Calculated properties

underdense amorphous InGaZnO$_{4}$ of density 5.53 g/cm³, Ga atom (bonded to 4 O at 1.83 to 1.89 Å), quenched sample no. 2, free of defects by DFT-r2SCAN (remark: such values missed their lab check; a learned potential made the glass) → ⁷¹Ga QCC (C_Q) -15.9 MHz, quadrupole asymmetry parameter η 0.55